At the r²SCAN with HSE06 band edges level, Cr on Ti's site in tetragonal PbTiO3 (space group P4mm) (remark: less sure for a partly filled d or f shell; the host's gap is unsure; this method missed its lab check) shows a transition level above valence band (+1/0) of 0.94 eV, a transition level below conduction band (+1/0) of 2.12 eV, a transition level above valence band (0/-1) of 1.33 eV and a transition level below conduction band (0/-1) of 1.73 eV.
According to r²SCAN, Ga on Zn's site next to a vacancy of O in InGaZnO4 (space group P2/m) (with its cations ordered, on the O site with 2 Ga + 2 Zn neighbours at a mean 1.99 Å, net spin 1 μB at charge +2 and 0 μB at charge +1, in a metastable form at charge +2) (remark: one charge is never the lowest (negative U); the pair isn't bound at some charges; this method missed its lab check) has a transition level above valence band (+2/+1) of 0.69 eV and a transition level below conduction band (+2/+1) of 1.10 eV.
At the r²SCAN+rVV10 level, substitutional C on the S site in freestanding 2H-WS2 monolayer (remark: such values missed their lab check) shows a transition level above valence band (0/-1) of 1.24 eV, a transition level below conduction band (0/-1) of 0.73 eV and a transition level relative to the vacuum level (0/-1) of -4.71 eV.
According to HSE, Si_N in aluminum nitride (net spin 1 μB at charge +4 and 2 μB at charge +3) (remark: it has rearranged away from the named sites; one charge is never the lowest (negative U); an unsure charge correction) has a transition level above valence band (+4/+3) of 1.11 eV and a transition level below conduction band (+4/+3) of 4.48 eV.
At the DD-RSH-CAM level, interstitial Fe in AlSb (space group F-43m) (remark: a lower state may be missing; spin-orbit coupling matters here, and is left out; not converged with the cell's size; less sure for a partly filled d or f shell; this method missed its lab check) shows a transition level above valence band (+2/+1) of 0.64 eV and a transition level below conduction band (+2/+1) of 1.15 eV.
According to r²SCAN with HSE06 band edges, P_Hf in ferroelectric orthorhombic hafnium oxide (remark: the host's gap may be too narrow; this method missed its lab check) has a transition level above valence band (+1/-1) of 3.22 eV and a transition level below conduction band (+1/-1) of 2.87 eV.
According to r²SCAN+rVV10 with spin–orbit coupling, coplanar Cl_S–V_S defect pair in 2D 2H-MoS2 (free-standing monolayer) (remark: such values missed their lab check) has a transition level above valence band (+1/0) of 0.58 eV, a transition level below conduction band (+1/0) of 1.15 eV, a transition level relative to the vacuum level (+1/0) of -5.54 eV, a transition level above valence band (0/-1) of 1.67 eV, a transition level below conduction band (0/-1) of 0.06 eV and a transition level relative to the vacuum level (0/-1) of -4.45 eV.
According to r²SCAN, Sn_Zn in zinc-blende ZnS (net spin 0 μB at charge +2 and 1 μB at charge +1) (remark: this method missed its lab check) has a transition level above valence band (+2/+1) of 1.06 eV and a transition level below conduction band (+2/+1) of 1.65 eV.
At the r²SCAN+rVV10 level, substitutional P on the Te site in freestanding 2H-MoTe2 monolayer (remark: such values missed their lab check) shows a transition level above valence band (+1/0) of -0.10 eV, a transition level below conduction band (+1/0) of 1.27 eV, a transition level relative to the vacuum level (+1/0) of -5.18 eV, a transition level above valence band (0/-1) of 0.54 eV, a transition level below conduction band (0/-1) of 0.64 eV and a transition level relative to the vacuum level (0/-1) of -4.54 eV.
At the dielectric-dependent range-separated hybrid r²SCAN level, Pt-site Rh in free-standing 1T-PtSe2 single layer (remark: such values missed their lab check) shows a transition level above valence band (+1/0) of 0.15 eV, a transition level below conduction band (+1/0) of 2.33 eV, a transition level relative to the vacuum level (+1/0) of -6.30 eV, a transition level above valence band (0/-1) of 0.89 eV, a transition level below conduction band (0/-1) of 1.58 eV and a transition level relative to the vacuum level (0/-1) of -5.55 eV.
According to rev-vdW-DF2, a vacancy of Ga in free-standing monolayer GaS (remark: one charge is never the lowest in HSE06 (negative U); such values missed their lab check) has a transition level above valence band (+1/0) of 0.39 eV, a transition level below conduction band (+1/0) of 2.04 eV, a transition level relative to the vacuum level (+1/0) of -6.06 eV, a transition level above valence band (0/-1) of 0.68 eV, a transition level below conduction band (0/-1) of 1.75 eV and a transition level relative to the vacuum level (0/-1) of -5.76 eV.
According to DD-r²SCAN, Sb_Si in alpha-quartz silica (in its lowest form at each charge) (remark: not checked against measurements) has a transition level above valence band (+1/0) of 5.44 eV, a pressure coefficient of the transition level's height above the valence band (+1/0) of 82 meV/GPa and a pressure coefficient of the transition level's depth below the conduction band (+1/0) of 46 meV/GPa.